Simulation summary

tetragonal FeBe3 [No. 123], -0.8% uniaxial strain parallel to [110] by rev-vdW-DF2 (remark: not the ground state) -> net magnetic moment μ 0.00 μ_B/atom
orthorhombic KTiF5 [No. 71], at the lattice parameters of KZrF5 by BLYP+U -> lowest zone-center optical phonon frequency (negative if imaginary) -242.9 cm^-1, average ε∞ 1.933, direction-averaged n(0) 1.391
hexagonal Zr2N2Te [No. 194] by GGA-PBEsol -> atomic volume 16.3 Å3/atom
B19 TiPd [Pmma], -1.2% biaxial strain in the (100) plane by BEEF-vdW -> lowest zone-center optical phonon frequency (negative if imaginary) 65.27 cm^-1